* rhombohedral Ba2LaTaO6 in #148, niobium dopant on a tantalum site (Nb_Ta), 25% Nb: MN12-SX calculated largest gap near EF 5.071 eV, calculated energy of the lowest unoccupied state relative to the highest occupied state 5.071 eV
* rhombohedral ordered PdGa0.25Al0.75 in #146, neutral gallium antisite on the palladium site (Ga_Pd) (13-fold site), 32-atom cell, from the pure elements: r2SCAN-L (remark: doubtful: it includes the strain energy of another functional's geometry) formation enthalpy 1.56 eV
* triclinic Sr3Zn3Al in #2, neutral zinc antisite on the strontium site (Zn_Sr) (7-fold site), 28-atom cell, from the pure elements: rev-vdW-DF2 (remark: doubtful: it includes the strain energy of another functional's geometry) formation enthalpy 0.85 eV
* tetragonal Nb2MnRu3 in #123: DFT-r2SCAN net magnetic moment μ 0.77 μB per atom
* orthorhombic NiCu(100) surface in #62, 10.5 Å film: DFT-r2SCAN (remark: doubtful) net magnetic moment μ 0.34 μB per atom
* L12 Pt3Sn: optB88-vdW density of states N(E) averaged over approximately EF ± 0.4 eV 0.338 states/eV per atom
* monoclinic Sb2SSeTe in #8, atomically thin sheet, 2 layers: HSE06+D3 calculated minimum direct energy gap 0.662 eV
* BaIrRhSi2 in I-4m2: SevenNet-l3i5 (machine-learned potential) (remark: without LO-TO splitting) maximum zone-center phonon frequency (no LO-TO splitting) 347 1/cm
* Mg2SiO4 in P-3m1, Na substituting for Mg (site 1 of 2), 1 in 12: vdW-DF-cx total spin moment per cell 0.993 μ_B, maximum local spin moment 0.069 μ_B
* orthorhombic Au2Ag3(001) surface in #71, 7.2 Å film: DFT-PBEsol specific surface energy 1.15 J m⁻²
* Ga4N3P, (11-20) slab, about 8 Å thick (on the ordered crystal's own axes), with Sb for the outermost P: BEEF-vdW calculated electronic band gap 0.53 eV
* FeB-type ZrSi(110) surface, 9.9 Å film: DFT-r2SCAN density of states N(E) averaged over approximately EF ± 0.2 eV 0.397 states/eV per atom